Simulation summary

the gas-phase dissociative electron attachment e⁻ + GeCl3(O2CH) → GeCl2(O2CH) + Cl⁻ was studied in B2GP-PLYP-D3(BJ)//ωB97X-D3(BJ) (remark: not checked against measurements), where its thermochemical threshold E_th(0 K) equals 0.27 eV.

The reaction HCl(g) → HCl(surface, split or whole) on HCl-covered hydroxylated anatase TiO2(001) (terminal OH density 4.7 nm⁻², HCl coverage 6.2 nm⁻²) (surface area of 1.28 nm² per cell) was studied in RPBE//r2SCAN+rVV10 (remark: not checked against measurements), where its average ΔE of reaction over the coverage range from zero to the present coverage equals -0.17 eV and its mean differential reaction energy over the coverage step from 4.7 per nm² to this coverage equals 0.09 eV.

C_i in monoclinic zirconium oxide (P21/c, no. 14) (defect charge +3, electron spin 1/2, point symmetry ~C1) was studied in HSE06 (remark: this charge is never the stable one), where its summed spin population Σρ(C) equals 0.59 electrons, its summed spin population Σρ(O) equals 0.36 electrons and its summed spin population Σρ(Zr) equals 0.05 electrons.

A C atom (bonded to 3 H and C; C-C 1.47 Å) of intact adsorbed acetylacetone (enol) on bare alpha-Al2O3 (0001) (0.73 nm⁻² coverage) was studied in HSE06 ΔSCF on r2SCAN+rVV10 geometries (remark: not checked against measurements; at best metastable, as a reacted form is lower), where its E_B(C 1s) − E_B(C 1s of C bonded to 3 H and C in gaseous Hacac, 1.49 Å from its heavy neighbor) equals -0.09 eV.

the reaction Si(CH3)3(N(CH3)2)* → Si(CH3)2(N(CH3)2)* + CH3* on Mo(110) was studied in harmonic transition-state theory on RPBE//rev-vdW-DF2, where its log10 k_b (s⁻¹ per site, unit coverages) at 300 °C equals -4.1 and its log10 of the reactive sticking coefficient at 300 °C equals -18.3.

The removal of one surface atom as Ti(g) on initially bare TiN(100), after replacing 5.6 N per nm² by 2 O each (0.71 nm² cell) was studied in RPBE//r2SCAN+rVV10 (remark: not checked against measurements; a rebuilt layer, which a real surface needn't reach; an upper bound), where its minimum removal energy over the sites sampled, any ligands coming from the surface equals 7.03 eV.

wz-AlN:Sc (25 at.% of cations) with Sc in unbroken [0001] columns (Al36Sc12N48 cell at its equilibrium lattice parameters) was studied in r2SCAN (remark: the same calculation in HSE06 missed its lab check), where its calculated energy band gap (counting any defect levels) equals 3.87 eV.

Within r2SCAN+rVV10, the band of the twist of CH2 bonded to C and N (mixed with the wag of CH2 bonded to C and N; the higher in wavenumber of 2 such; 3 modes per cell) at the reacting site after the step Hf(NEtMe)4 → Hf(NEtMe)3* + NEtMe* on bare β-Si3N4(0001) (1.5 nm² cell) (remark: such values missed their lab check in r2SCAN+rVV10; the product may have lower forms) is found to have a mean harmonic wavenumber weighted by IR intensity of 1336 cm-1 and a harmonic wavenumber after deuteration (H → D) of 1065 cm-1.

Within transition-state theory on rev-vdW-DF2//r2SCAN+rVV10 (no better than guessing on published processes), the initial uptake of MoO2Cl2 with no inhibitor on bare TiN(100) versus amorphous HfO2 with 6.7 OH per nm² (precursor at 10 Pa) (remark: this method missed its lab check on sticking probabilities; first steps on ideal surfaces, not a film's selectivity; one patch of a glass that a learned potential made; this approach missed its lab check on selectivity; uptake on TiN(100) may be too high) is found to have a log10 of the uptake rate on TiN(100) over that on HfO2 at 250 °C of 0.0, a log10 of the uptake rate on TiN(100) over that on HfO2 at 400 °C of 0.1 and a log10 of the uptake rate on TiN(100) over that on HfO2 at 550 °C of 0.4.

C2H2(ads) on Si-precovered Ir(111) with an Si areal density of 16.5 × 10^14 cm⁻² (in-plane cell area 1.03 nm²) was studied in optB88-vdW//rev-vdW-DF2 (remark: the same calculation in rev-vdW-DF2 missed its lab check on clean surfaces; the surface itself rearranges; the layer has a lower arrangement that the search missed; the layer is metastable), where its ΔE_ads (negative for stable adsorption) equals -3.29 eV and its change in adsorbate binding energy from the clean surface (positive = weakened, negative = strengthened) equals -0.39 eV.

Within r2SCAN, C_O in α-quartz germanium oxide (remark: this charge state isn't settled) is found to have a C–O nearest-neighbour bond length for charge +4 of 1.13 Å, an off-center displacement of C (charge state +4) of 1.21 Å, a C–O nearest-neighbour bond length for charge +2 of 1.22 Å, an off-center displacement of C (charge state +2) of 0.40 Å, a C–O nearest-neighbour bond length for charge 0 of 1.21 Å and an off-center displacement of C (charge state 0) of 0.36 Å.

(cyclopentadienyl)tris(dimethylamido)hafnium adsorbed on a full inhibitor layer of 3-hexyne (bound by hexyne → C6H9* + ½ H2; 3.2 per nm²), less one molecule per cell, on bare Ru(0001) slab (supercell area 1.57 nm², p_gas = 10 Pa) was studied in transition-state theory on r2SCAN+rVV10 (remark: not checked against measurements; with estimated vibrations), where its log10 θ_eq of the intact molecule at 250 °C, neglecting reactions equals -8.7.

the gas-phase reaction PdCp(allyl) + H2 → Pd(allyl)H + CpH was studied in PBE0-D3(BJ) (remark: not checked against measurements; the saddle lies below the separated products; oxidative addition wasn't searched), where its one-step enthalpic barrier at 298 K, measured from the isolated reactants equals 83.6 kJ mol⁻¹ and its entropic term ΔS‡ of the one-step barrier at 298 K and 1 bar, measured from separated reactants equals -114 J/(mol K).

the gas-phase reaction W(OiPr)6 → WH(OiPr)5 + Me2CO was studied in ωB97M-V//PBE0-D3(BJ) (remark: not checked against measurements), where its heat of reaction at 298 K (ΔH, negative if exothermic) equals 160.7 kJ mol⁻¹, its Δ_rG (298 K, 1 bar) equals 95 kJ mol⁻¹, its Δ_rG (500 K, 1 bar) equals 51 kJ mol⁻¹ and its Δ_rG (700 K, 1 bar) equals 7 kJ mol⁻¹.

Within r2SCAN+rVV10//rev-vdW-DF2, the reaction (Cp)* → CHCHCHCHCH* on Co/Si-terminated CoSi(100) (remark: not checked against measurements; the slab's lower magnetic state isn't used) is found to have a Δ_rE for separately adsorbed species of 0.14 eV.

a 3-atom Co cluster on Si(110), with one H on each top Si atom (lowest form found, including any reaction with the surface) was studied in rev-vdW-DF2 (remark: the same calculation in r2SCAN+rVV10 missed its lab check; it reacts with the surface, and a lower structure may well be missing), where its −E_form per atom of the adsorbed cluster, relative to isolated adatoms (positive = stable) equals 0.69 eV, its formation energy per metal atom (reference: bulk metal) equals 1.28 eV and its average energy per atom needed to remove all atoms of the cluster from the surface to vacuum as free atoms equals 3.89 eV.